10^19.8 cm⁻³ Nb-doped WS₂ from growth at 1100 °C and anion share 0.65
functional: our DFT code (r2SCAN)
decimal logarithm of the hole number density per cubic centimetre: 19.80
EA − EV: 0.110 eV
log₁₀ solid solubility (cm⁻³): 20.78
solute supersaturation Δμ: -0.635 eV

Ga-doped Si with a doping level of 10^19.85 cm⁻³ and a growth temperature of 900 °C
functional: VASP (PBEsol with hybrid band edges)
decimal logarithm of the hole number density per cubic centimetre: 19.85
EA − EV: 0.0431 eV
solute supersaturation Δμ: 0.179 eV

4H-SiC, doped with 10^19.85 cm⁻³ Al, grown at 2000 °C with anion share 1
functional: HSE06 defect energies in mass action
decimal logarithm of the hole number density per cubic centimetre: 18.72
log₁₀ solid solubility (cm⁻³): 20.08
solute supersaturation Δμ: -0.189 eV

beryllium-doped GaAs containing 25 mol% AlAs, with a dopant concentration of 10^18.6 cm⁻³, after growth in 10^−1 bar of hydrogen at 850 °C and anion share 0.65 followed by annealing at 400 °C
functional: our DFT code (r2SCAN)
decimal logarithm of the hole number density per cubic centimetre: 18.60
EA − EV: 0.0296 eV
log10 of the number of compensating elementary charges per cm³: 13.72
solute supersaturation Δμ: -0.910 eV